Simulation summary

[DFT (PBEsol)] VAsBr, sheet, +3% biaxial strain in its plane: mean distance to the nearest neighbour = 2.511 Å, height between the outermost atoms = 3.179 Å, shortest distance from As to its first shell of neighbours = 2.472 Å, longest distance from As to its first shell of neighbours = 2.472 Å
[MACE-MPA-0 (machine-learned potential)] Ag4In2SnSb (#25), P = 3 GPa: volume = 21.4 Å³ per atom